RbTlPdF3Br (space group Pm), -1% biaxial strain parallel to (001) | GW (G0W0 from HSE06) | computed smallest direct gap 4.798 eV
Cs3AuF6 (space group P-1), external pressure of 4 GPa | HSE12 | computed smallest direct gap 4.123 eV
SbBr3 (space group P-1), external pressure of 4 GPa | TPSSh | computed smallest direct gap 2.562 eV
GeAsSe (space group Pnna), -1.5% biaxial strain parallel to (001) | HSE06+D3(BJ) | computed smallest direct gap 2.584 eV
weberite-type La3TaO7, +1% [100] uniaxial strain, lateral dimensions fixed | AM05 | computed smallest direct gap 3.644 eV [experiment: unstrained La3TaO7 (orthorhombic weberite, Cmcm): band gap = 4.6 eV]
InGa3P3Sb (space group Pm), +6.75% shear strain between [010] and [100] | PBE0 | computed smallest direct gap 1.133 eV | energy relative to the unstrained cell 15.34 meV/atom | shear stress 3.080 GPa
GaN, +1.2% strain applied along the [1-100] axis | B3LYP | computed smallest direct gap 3.488 eV [experiment: unstrained GaN (P63mc): band gap = 3.5 eV (bulk)]
CaO2 (space group Pna21) | r²SCAN+D3(BJ)-ATM | computed smallest direct gap 4.247 eV
Al2ZrO5 (space group Cmcm), +1% biaxial (001) strain at constant perpendicular cell length | MS2 | computed smallest direct gap 5.290 eV
Mg4Si3GeN8 (space group P1), +2.4% [010] uniaxial strain, lateral dimensions fixed | DFT-HSE06 | computed smallest direct gap 5.250 eV
27R-SiC, +0.8% biaxial strain parallel to (0001) | DFT-HSE06 | computed smallest direct gap 4.189 eV [experiment: unstrained SiC (3C, F-43m): smallest direct gap = 5.8 eV (X5v-X1c critical point transition, assigned with band calculation, reflectivity)]
ScLu2AlO6 (space group C2/m) | DFT-r2SCAN | computed smallest direct gap 4.505 eV
PdTeO3 (space group P2_1/m), +0.5% biaxial strain parallel to (001) | GW (G0W0 from r²SCAN) | computed smallest direct gap 2.179 eV
RbTaSe2 (space group P-6m2) | PBE0-1/3 | computed smallest direct gap 2.139 eV
SrMg2P2O8 (space group P-3) | DD-r²SCANH | computed smallest direct gap 9.190 eV
LaYO3 (space group P3m1), -0.75% biaxial strain in the (0001) plane | DFT-HSE06 | computed smallest direct gap 5.957 eV
OsGaAl (space group I4mm) | DFT-HSE06 | computed smallest direct gap 2.019 eV
SrCaO2 (space group I4_1/amd), +1.5% strain applied along the [110] axis | r²SCAN+D3(BJ)-ATM | computed smallest direct gap 3.929 eV
SrSnP2O8 (space group C2/m) | DSH | computed smallest direct gap 8.362 eV
Y4Se3S3 (space group Pmc2_1), at the lattice parameters of La4Se3S3 | HISS (remark: doubtful: a control may not isolate what it is meant to, or may not be quite as described) | computed smallest direct gap 2.281 eV
Mg4SSe3 (space group Pm-3m), -1% strain applied along the [001] axis | DD-r²SCANH | computed smallest direct gap 3.398 eV
GaAl2As3 (space group I-4m2), +2% uniaxial strain along [001] | PBE0 | computed smallest direct gap 2.736 eV
CdGe2SeTe2 (space group P3m1) | r²SCAN+rVV10 (remark: doubtful: the gap is so narrow that the bands may be crossed or inverted) | computed smallest direct gap 0.887 eV
InGaS2 (space group P2_1/m) | DFT-r2SCAN | computed smallest direct gap 1.575 eV